Computed values

Co4 Ge2 Si2 Zr3 (Immm), neutral Co-on-Ge antisite defect (Co(Ge)), 33-atom simulation cell
functional: hybrid DFT (HSE06)
density of states N(E) averaged over approximately EF ± 0.4 eV: 0.417 states/eV per atom